compound & case & theory & remark & result \\
\hline
Ga$_{2}$O$_{3}$ (amorphous) & O atom (bonded to 3 Ga; 2.42 Å from the defect) at an O vacancy with one H 2.9 Å away (charge -1; as H on metal; the missing O was bonded to 3 Ga; the metals nearest to the vacant site are Ga at 1.3 Å, Ga at 1.6 Å, Ga at 2.6 Å, Ga at 3.5 Å and Ga at 3.5 Å) & LAK on r2SCAN geometries & such values missed their lab check; a learned potential made the glass; metals trap two of the electrons & electric quadrupole coupling constant C_Q of the O-17 nucleus 5.52 MHz \\
threefold-coordinated Si atom (O_3≡Si•) near the interface of SiO$_{2}$ on Si(001) (model 4) & 3.3 Å into the amorphous SiO2 from interface 1, total charge 0, reaction: Si• + HF → Si-F + H & HISS & one path at one site in one model; the released atom ends up bonded, not free; the reactants have a lower arrangement; not checked against measurements & initial-state energy relative to the isolated neutral dangling bond and gas-phase HF 0.05 eV \\